First-principles data

Within binary-encounter-Bethe (BEB) theory on G0W0 levels//ωB97X-D3(BJ), gaseous TeOF3 (name: trifluorooxotellurium) (remark: not checked against measurements) is found to have a total electron-impact ionization cross section at 15 eV of 0.175 Å², a total electron-impact ionization cross section at 20 eV of 1.55 Å², a total electron-impact ionization cross section at 30 eV of 4.24 Å², a total electron-impact ionization cross section at 50 eV of 7.10 Å², a total electron-impact ionization cross section at 70 eV of 8.23 Å² and a total electron-impact ionization cross section at 100 eV of 8.67 Å². Within binary-encounter-Bethe (BEB) theory on G0W0 levels//ωB97X-D3(BJ), gaseous SnF4(NH3) (name: amminetetrafluorotin) (remark: not checked against measurements) is found to have a total electron-impact ionization cross section at 15 eV of 0.124 Å², a total electron-impact ionization cross section at 20 eV of 1.82 Å², a total electron-impact ionization cross section at 30 eV of 5.18 Å², a total electron-impact ionization cross section at 50 eV of 8.72 Å², a total electron-impact ionization cross section at 70 eV of 10.1 Å² and a total electron-impact ionization cross section at 100 eV of 10.6 Å². gaseous MoF5(NCO) (name: pentafluoro(isocyanato)molybdenum) was studied in binary-encounter-Bethe (BEB) theory on G0W0 levels//ωB97X-D3(BJ) (remark: not checked against measurements), where its total electron-impact ionization cross section at 15 eV equals 0.260 Å², its total electron-impact ionization cross section at 20 eV equals 2.22 Å², its total electron-impact ionization cross section at 30 eV equals 6.61 Å², its total electron-impact ionization cross section at 50 eV equals 11.3 Å², its total electron-impact ionization cross section at 70 eV equals 13.3 Å² and its total electron-impact ionization cross section at 100 eV equals 14.2 Å². Within binary-encounter-Bethe (BEB) theory on G0W0 levels//ωB97X-D3(BJ), gaseous NbF4Cl (name: chlorotetrafluoroniobium) (remark: not checked against measurements) is found to have a total electron-impact ionization cross section at 15 eV of 0.259 Å², a total electron-impact ionization cross section at 20 eV of 2.19 Å², a total electron-impact ionization cross section at 30 eV of 5.77 Å², a total electron-impact ionization cross section at 50 eV of 9.40 Å², a total electron-impact ionization cross section at 70 eV of 10.8 Å² and a total electron-impact ionization cross section at 100 eV of 11.4 Å².